DD-PBE0 run on V_O–2H complex in low-density a-InGaZnO4 (5.24 g/cm³) (remark: a learned potential made the glass; not checked against measurements) finished: σ of ε(+2/0) over sites = 0.10 eV, site-to-site standard deviation of the +2/0 thermodynamic transition level, allowing any energy-lowering hop in each charge state = 0.28 eV
HISS run on vacant O site in amorphous In–Ga–Zn oxide (In:Ga:Zn = 1:3:2) (remark: a learned potential made the glass; not checked against measurements) finished: σ of ε(+2/0) over sites = 0.40 eV, site-to-site standard deviation of the +2/0 thermodynamic transition level, allowing any energy-lowering hop in each charge state = 0.41 eV, σ_sites of the +2/0 transition level, both charges at a single site = 0.42 eV